DFT results

DFT-r2SCAN run on Y8NSe3S3 in R-3m, neutral Y interstitial, 30-atom cell finished: density of states within about 0.4 eV of the Fermi level = 0.411 states/eV per atom
DFT-r2SCAN run on LiCd2GaS4 in I-42m, neutral Li vacancy, 32-atom cell finished: mean outward shift of the defect site's first shell of neighbours = -0.019 Å, largest shift of a host atom = 0.041 Å
HSEsol run on LaRhNiAl₂ in P4/nmm, (100) slab, 4.3 Å slab (remark: doubtful: it includes the strain energy of another functional's geometry) finished: surface energy = 1.3 J/m²
DFT-HSE06 run on Ta₂Pd₃ in I4/mmm finished: density of states within about 0.4 eV of the Fermi level = 0.523 states/eV per atom
DFT (LDA) run on LaFeCN in P4/nmm finished: density of states within about 0.4 eV of the Fermi level = 0.421 states/eV per atom
r2SCAN+SOC run on Pt₃Pd₂Zn₄ in P3̄m1, neutral Va_{Pd} center, supercell size: 36 atoms finished: density of states within about 0.4 eV of the Fermi level = 0.314 states/eV per atom
DFT-PBEsol run on Nb₇Rh₆ in R3̄m, (101̄1) slab, 8.9 Å slab finished: work function = 4.3 eV
PET-MAD-S 1.6 (machine-learned potential) run on ScZr₅Zn₄ in P4/mmm (remark: doubtful: it relaxed to a cell whose proportions differ from the given one's by over 8%) finished: bulk modulus = 93 GPa